Simulation summary

NiAs-type VS by HSE06 (remark: without LO-TO splitting) -> highest phonon wavenumber at q = 0 (without LO–TO splitting) 407 cm^-1
VRh (P2/m, No. 10), ε_biax = +1% in the (001) plane by r2SCAN (remark: without LO-TO splitting) -> highest phonon wavenumber at q = 0 (without LO–TO splitting) 293 cm^-1
Co₄Ti₃Al (Im3̄m, No. 229) by r2SCAN (remark: without LO-TO splitting) -> highest phonon wavenumber at q = 0 (without LO–TO splitting) 338 cm^-1
RbLiTeO4 (I-4) by r2SCAN (remark: without LO-TO splitting) -> highest phonon wavenumber at q = 0 (without LO–TO splitting) 804 cm^-1
Ru2GaGe (Fm-3m) by HSE06 (remark: without LO-TO splitting) -> highest phonon wavenumber at q = 0 (without LO–TO splitting) 227 cm^-1
Sc₃InB₄ (Pmmm, No. 47) by HSE06 (remark: without LO-TO splitting) -> highest phonon wavenumber at q = 0 (without LO–TO splitting) 811 cm^-1
ordered Mg₀.₂₅Cd₀.₇₅Se (C2/m, No. 12) by PET-OMat-S (machine-learned potential) (remark: without LO-TO splitting) -> highest phonon wavenumber at q = 0 (without LO–TO splitting) 207 cm^-1
SrCaCdTeO6 (Cm) by PBEsol (remark: without LO-TO splitting) -> highest phonon wavenumber at q = 0 (without LO–TO splitting) 694 cm^-1
InAl₂N₃ (Imm2, No. 44) by PBEsol (remark: without LO-TO splitting) -> highest phonon wavenumber at q = 0 (without LO–TO splitting) 719 cm^-1
LuCuSi (P6₃mc, No. 186), ε_biax = +1% in the (0001) plane by PBEsol (remark: without LO-TO splitting) -> highest phonon wavenumber at q = 0 (without LO–TO splitting) 319 cm^-1
Mg₂Ga₃ (R3̄m, No. 166) by r2SCAN (remark: without LO-TO splitting) -> highest phonon wavenumber at q = 0 (without LO–TO splitting) 276 cm^-1
TiGaSi (Cmcm, No. 63), [010] axis strained uniaxially by -0.8% by PBEsol (remark: without LO-TO splitting) -> highest phonon wavenumber at q = 0 (without LO–TO splitting) 398 cm^-1
NiCu₃Mg₂ (P3̄m1, No. 164), lattice parameters set to NiCu₃Al₂ values by PBEsol (remark: without LO-TO splitting) -> highest phonon wavenumber at q = 0 (without LO–TO splitting) 343 cm^-1
CdInPTe (R3m, No. 160) by LDA (remark: without LO-TO splitting) -> highest phonon wavenumber at q = 0 (without LO–TO splitting) 298 cm^-1
Y₃Ag₄InO₈ (R3̄m, No. 166) by PBEsol (remark: without LO-TO splitting) -> highest phonon wavenumber at q = 0 (without LO–TO splitting) 603 cm^-1
Ba₂CuS₃ (Immm, No. 71) by MACE-MPA-0 (machine-learned potential) (remark: without LO-TO splitting) -> highest phonon wavenumber at q = 0 (without LO–TO splitting) 282 cm^-1